Pd on Ga's site in zinc-blende GaAs (space group F-43m) (net spin 2 μB at charge +1 and 3 μB at charge 0) was studied in DFT (r2SCAN) (remark: the spin is unsure; such barriers missed their lab check, and real ones can be far lower), where its Marcus capture barrier (hole capture at charge 0) equals 0.00 eV.
The reaction Zr-O-H* + LaCp3 → Zr-O-La(C5H5)2* + CpH (next cycle's ligand exchange; following O-H* + ZrCl4 → O-ZrCl3* + HCl and then O-ZrCl3* + H2O → O-ZrCl2(OH)* + HCl and then O-ZrCl2(OH)* + H2O → O-ZrCl(OH)2* + HCl and then O-ZrCl(OH)2* + H2O → O-Zr(OH)3* + HCl; the grafted Zr is bonded to one O and one OH of the surface) on α-cristobalite SiO2(101) with a single-silanol density of 4.9 nm⁻² (A_cell = 1.63 nm²) was studied in RPBE//r2SCAN+rVV10 (remark: not checked against measurements), where its adsorption energy before reaction (negative if bound) equals 0.21 eV, its reaction energy (from the separated reactants to the separated products) equals 0.18 eV, its reaction energy (from the separated reactants to the separated products, at the best site found) equals -0.37 eV, its reaction energy (from the separated reactants to the adsorbed products, before desorption) equals 0.03 eV and its desorption energy of the gaseous product equals 0.15 eV.
Within PBE0-D3(BJ)//ωB97X-D3(BJ), the gas-phase protolysis SiH(N(CH3)2)3 + HCl → SiHCl(N(CH3)2)2 + HN(CH3)2 is found to have a reaction enthalpy at 298 K of -44.9 kJ/mol.
Within harmonic transition-state theory on r2SCAN+rVV10//rev-vdW-DF2, the elementary step Ti(N(CH3)2)2(NH3)Cl2(ads) → Ti(N(CH3)2)2(NH3)Cl(ads) + Cl(ads) on N/Ti-terminated TiN(100) (remark: the same calculation in rev-vdW-DF2 missed its lab check on barriers) is found to have a log10 of the forward rate constant in s⁻¹ (200 °C) of 2.0, a log10 of the forward rate constant in s⁻¹ (300 °C) of 3.8 and a log10 of the forward rate constant in s⁻¹ (400 °C) of 5.0.
Within hybrid DFT (HSE06), the Si_Hf-In_Hf complex in monoclinic HfO2 (charge 0, spin 1/2, about C1 symmetry, nucleus: Hf with 7 O at 2.02 to 2.33 Å, 3.54 Å from the atom with the most spin) (remark: a lower, rearranged state exists; the isotropic part lacks core polarization) is found to have a principal ¹⁷⁷Hf hyperfine value (smallest in size) of -8.10 MHz, a principal ¹⁷⁷Hf hyperfine value (middle in size) of -9.91 MHz and a principal ¹⁷⁷Hf hyperfine value (largest in size) of -10.5 MHz.
the gas-phase dissociation La(allyl)3⁺ → La(allyl)2 + allyl⁺ was studied in ωB97M-V//ωB97X-D3(BJ) (remark: not checked against measurements), where its dissociation energy at 0 K equals 4.28 eV.
initially bare Ru(10-10), after adsorbing 6.5 F per nm² (0.92 nm² cell) was studied in r2SCAN+rVV10 (remark: its electronic state is in doubt; r2SCAN+rVV10's magnetism here may be an artefact; this method missed its lab check on level shifts), where its work function equals 6.46 eV and its change in work function from the unmodified surface equals 1.60 eV.
the antipolar Pbca phase of Hf0.5Zr0.5O2 with Ba substituted on 3.12% of the cation sites and 1.56% of the O sites vacant for charge compensation (Zr16Hf15BaO63 SQS supercell, one configuration, matched to the polar phase's (001) plane at -3% biaxial strain, own lowest-energy orientation) was studied in DFT (r2SCAN) (remark: not checked against measurements), where its energy relative to the polar Pca21 film equals -83.1 meV per formula unit.
Within RPBE ΔSCF on r2SCAN+rVV10 geometries, a surface Mo atom (bonded to 10 Mo, and to F of the adsorbate; level with the adsorbate-free surface's top heavy atom; one of 5 alike) beside reacted SF4 (split into S (on Mo) and 4 × F (on Mo)) on pristine Mo(110) (coverage 0.89 × 10¹⁴ cm⁻²) (remark: its lab check passed, but had no case like this; other products may be lower) is found to have a core-level Mo 3d5/2 binding energy (from the Fermi level, calibrated to one measured line) of 227.80 eV and a core-level Mo 3d5/2 binding-energy shift (relative to the substrate's own line) of -0.09 eV.
A Zn atom (bonded to 4 O; 3.84 Å from the defect) at an O vacancy holding one H (charge +1; as H on metal; the missing O was bonded to 2 Ga and 1 Zn; nearest metals Ga at 1.8 Å, Zn at 2.1 Å, Ga at 2.7 Å, Ga at 3.6 Å and Ga at 3.6 Å) in amorphous Ga-Zn oxide (Ga:Zn = 2:1) was studied in DFT (r2SCAN) (remark: not checked against measurements; a learned potential made the glass; without the cell's charged background, about 0.2 eV higher per unit of positive charge; with the core hole its sign may differ), where its initial-state Zn 1s binding-energy shift (relative to its element's mean in the defect-free film) equals -0.01 eV and its initial-state Zn 1s binding-energy shift (relative to the same atom without the defect) equals -0.06 eV.
diffusion of the Co vacancy along the coincidence interface of B20 CoSi(001) with Ti(0001) (matched at 6:15 surface cells, rotated by 0°, Ti strained by 3.4% and -0.5%) was studied in DFT (PBEsol) (remark: the same calculation in r2SCAN missed its lab check; an idealized interface; metastable, as the host can rebuild around the defect; not relaxed in its magnetic state; the interface was relaxed in a higher electronic state), where its segregation energy from the same defect in bulk CoSi (negative if bound) equals -0.41 eV.
diffusion of the pair of substitutional B and a vacancy on Si sites along the coincidence interface of Si-terminated NiSi2(111) with Ti-terminated TiN(111) (7:12 lattice match, 10.9° rotation, strains of -2.8% and -2.8% in TiN) was studied in DFT (r2SCAN) (remark: this method missed its lab check; an idealized interface), where its segregation energy from the same defect in bulk NiSi2 (negative if bound) equals -0.72 eV.